compound & symmetry & system & method & result \\
\hline
magnesium aluminium oxide (MgAl$_{2}$O$_{4}$) & I4$_{1}$/amd & Te-for-Al substitution (Te$_{\mathrm{Al}}$), site fraction 1/8 & GW (G₀W₀@r²SCAN) & theoretical widest gap in the density of states around E$_{F}$ 2.592 eV; theoretical energy gap between occupied and unoccupied states 2.592 eV \\
CrS$_{3}$Sc & R$\bar{3}$ & neutral Sc on the Cr site (Sc$_{\mathrm{Cr}}$), 30-atom simulation cell, with respect to the elemental phases & PBEsol & E$_{form}$ -2.99 eV \\
β-silver gallate & - & - & HSE06 & heat of formation -1.24 eV atom⁻¹ \\
Sc3Pt2Ag3 & P-62m & (10-10) surface, 6.3 Å film & PBEsol & surface formation energy 1.87 J m⁻² \\
C$_{3}$Hf$_{2}$V & I4/mmm & (1 1 0) face, 6.7 Å thick & r2SCAN & work function 3.59 eV \\
Sc2AgGa2 & P4/mbm & (100) surface, 10.1 Å film & r2SCAN & density of electronic states g(E) within roughly 0.2 eV on either side of the Fermi level 0.848 states/eV per atom \\
Bi$_{3}$Se$_{4}$ & R$\bar{3}$m & two-dimensional (2D) nanosheet, 2-layer slab & r²SCAN+rVV10 & work function 4.66 eV \\
VPtPd6 & P4/mmm & - & HSE06 & density of electronic states g(E) within roughly 0.4 eV on either side of the Fermi level 0.722 states/eV per atom; spin polarization ratio near the Fermi energy 34.27 %; maximum atom-resolved spin moment 2.085 μB \\